Calculated properties

We ran DFT-r2SCAN on Mg6Sn2Si (space group Immm, No. 71) (at 600 K) and found that its lattice thermal conductivity κ_L in the a direction is 2.6 W/(m K), its κ_L,b is 2.4 W/(m K) and its lattice thermal conductivity along the c axis is 2.3 W/(m K).
When ZnInCrSe4 (space group Imma, No. 74) (at 300 K) is calculated with DFT-r2SCAN, the lattice thermal conductivity κ_L in the a direction is 5.0 W/(m K), the κ_L,b is 4.3 W/(m K) and the lattice thermal conductivity along the c axis is 4.6 W/(m K).
When CdGeAsP (space group Cc) (at 600 K) is calculated with DFT-r2SCAN, the lattice thermal conductivity κ_L in the a direction is 3.8 W/(m K), the κ_L,b is 3.5 W/(m K) and the lattice thermal conductivity along the c axis is 3.8 W/(m K).
We ran DFT-r2SCAN on LiInSi2O6 clinopyroxene (at 300 K) and found that its lattice thermal conductivity is 7.7 W/(m K), its isotopically pure κ_ph is 7.7 W/(m K), its lattice contribution to the thermal conductivity with 100 nm grains is 5.1 W/(m K), its lattice thermal diffusivity (D_lat) is 3.2 mm²/s, its volumetric heat capacity at constant volume is 2.44 MJ/(m³ K) and its heat-capacity-weighted anharmonic phonon linewidth as a percentage of frequency is 1.9.
We ran DFT-r2SCAN on chalcopyrite zinc tin nitride (at 300 K) and found that its lattice thermal conductivity κ_L in the a direction is 46 W/(m K), its κ_L,b is 46 W/(m K) and its lattice thermal conductivity along the c axis is 52 W/(m K).
When spinel cadmium indium sulfide (at 600 K) is calculated with DFT-r2SCAN, the lattice thermal conductivity is 2.8 W/(m K), the isotopically pure κ_ph is 2.8 W/(m K), the lattice contribution to the thermal conductivity with 100 nm grains is 1.6 W/(m K), the lattice thermal diffusivity (D_lat) is 1.6 mm²/s, the volumetric heat capacity at constant volume is 1.75 MJ/(m³ K) and the heat-capacity-weighted anharmonic phonon linewidth as a percentage of frequency is 5.3.
When BaCo2(PO4)2 (space group R-3, No. 148) (at 600 K) is calculated with r²SCAN+U, the lattice thermal conductivity is 2.1 W/(m K), the isotopically pure κ_ph is 2.1 W/(m K), the lattice contribution to the thermal conductivity with 100 nm grains is 1.9 W/(m K), the lattice thermal diffusivity (D_lat) is 0.71 mm²/s, the volumetric heat capacity at constant volume is 2.99 MJ/(m³ K) and the heat-capacity-weighted anharmonic phonon linewidth as a percentage of frequency is 4.3.
When SrSO3 (strontium sulfite) (space group P21/m, No. 11) (at 300 K) is calculated with DFT-r2SCAN, the lattice thermal conductivity κ_L in the a direction is 3.0 W/(m K), the κ_L,b is 2.4 W/(m K) and the lattice thermal conductivity along the c axis is 2.1 W/(m K).
When Ba2MnO3 (space group C2/c) (at 300 K) is calculated with r²SCAN+U, the lattice thermal conductivity κ_L in the a direction is 1.7 W/(m K), the κ_L,b is 1.9 W/(m K) and the lattice thermal conductivity along the c axis is 2.1 W/(m K).
When MgSnAsP (space group Cc, No. 9) (at 600 K) is calculated with r²SCAN+rVV10, the lattice thermal conductivity is 5.9 W/(m K), the isotopically pure κ_ph is 5.9 W/(m K), the lattice contribution to the thermal conductivity with 100 nm grains is 3.1 W/(m K), the lattice thermal diffusivity (D_lat) is 3.8 mm²/s, the volumetric heat capacity at constant volume is 1.55 MJ/(m³ K) and the heat-capacity-weighted anharmonic phonon linewidth as a percentage of frequency is 2.2.
When Ba2RhTaO6 (space group P63/mmc, No. 194) (at 300 K) is calculated with DFT-r2SCAN, the lattice thermal conductivity κ_L in the a direction is 5.0 W/(m K), the κ_L,b is 5.0 W/(m K) and the lattice thermal conductivity along the c axis is 4.5 W/(m K).
We ran r²SCAN+U on Mg2MnO4 (space group Cmmm, No. 65) (at 300 K) and found that its lattice thermal conductivity κ_L in the a direction is 16 W/(m K), its κ_L,b is 13 W/(m K) and its lattice thermal conductivity along the c axis is 39 W/(m K).
When LaGaSe2 (space group Cm) (at 300 K) is calculated with r²SCAN+rVV10, the lattice thermal conductivity is 2.4 W/(m K), the isotopically pure κ_ph is 2.5 W/(m K), the lattice contribution to the thermal conductivity with 100 nm grains is 1.7 W/(m K), the lattice thermal diffusivity (D_lat) is 1.5 mm²/s, the volumetric heat capacity at constant volume is 1.62 MJ/(m³ K) and the heat-capacity-weighted anharmonic phonon linewidth as a percentage of frequency is 1.7.
When SiC (silicon carbide) (space group P3m1, No. 156) (at 600 K) is calculated with DFT-r2SCAN, the lattice thermal conductivity κ_L in the a direction is 160 W/(m K), the κ_L,b is 160 W/(m K) and the lattice thermal conductivity along the c axis is 130 W/(m K).
When olivine-type NaTmGeO4 (at 300 K) is calculated with DFT-r2SCAN, the lattice thermal conductivity κ_L in the a direction is 4.2 W/(m K), the κ_L,b is 6.5 W/(m K) and the lattice thermal conductivity along the c axis is 4.8 W/(m K).
When Ag5BS4 (space group Pmmn, No. 59) (at 300 K) is calculated with DFT-r2SCAN, the lattice thermal conductivity is 0.68 W/(m K), the isotopically pure κ_ph is 0.69 W/(m K), the lattice contribution to the thermal conductivity with 100 nm grains is 0.64 W/(m K), the lattice thermal diffusivity (D_lat) is 0.34 mm²/s, the volumetric heat capacity at constant volume is 2.01 MJ/(m³ K) and the heat-capacity-weighted anharmonic phonon linewidth as a percentage of frequency is 7.6.